{"compound": "monoclinic Mg2AlTaN4", "space_group": "Pc", "method": "r2SCAN", "maximum thickness-extensional electromechanical coupling k_t² [%]": 12.5, "maximum longitudinal piezoelectric strain coefficient [pC/N]": 14.3, "e33,max [C/m²]": 1.59, "maximum effective transverse piezoelectric coefficient e31,f [C/m²]": 1.38, "highest longitudinal piezoelectric g constant [mV m/N]": 118.1, "highest thin-film figure of merit for energy harvesting (e31,f²/ε) [GPa]": 17.8}